Calculated properties

According to PBEsol+D3(BJ), F substituting for O (6-fold site) in Li3BiO4 (space group P2/c) (12.5% F) (remark: doubtful: the moment doesn't fit the electron count, so bands are partly filled on this k-mesh) has a net spin magnetization integrated over the cell of 0.820 μ_B and a maximum site-projected spin moment of 0.168 μ_B.

At the r2SCAN level, a tetragonal BaMgAsF(100) slab (space group P4/nmm, no. 129) (thickness t = 13.1 Å) shows a calculated E_g of 1.77 eV.

At the r2SCAN level, a lutetium-for-titanium substitution (LuTi) in γ-titanium monoaluminide (space group P4/mmm, no. 123) (1/16 substitution) shows a unit cell dimension a of 2.835 Å, a c of 4.072 Å, a ⟨d⟩ from the doped site to its 12 NNs of 2.918 Å and a ΔV/V (per-atom volumes) of 1.901 %.

At the PBEsol level, K4Li2AlGaP4 (space group I222) shows an electron band mass of 0.68 m0.